Simulation summary

With r2SCAN, we obtain for VCrO₃ in #161 (remark: the magnetic order is undecided) a maximum atomic magnetic moment μ_max of 2.31 μB, a saturation magnetisation μ_0M_s of 0.24 T, a modulus of the electron spin polarization P(EF) of 100 % and a ferromagnetic stabilization energy relative to the lowest competing magnetic order of -57 meV per magnetic atom.